{"compound": "Pb (001)/quartz-structured SiO2 (0001)", "method": "r2SCAN+rVV10", "remark": "this method failed a lab check: a work of adhesion's change between two substrates", "work of separation [J/m²]": 0.22, "work of adhesion (at most twice the metal's surface energy) [J/m²]": 0.22, "contact angle [degrees]": 122, "experiment": "Pb on SiO2: work of adhesion 0.218 J/m² (1198 K, liquid metal, in Ar, sessile drop)"}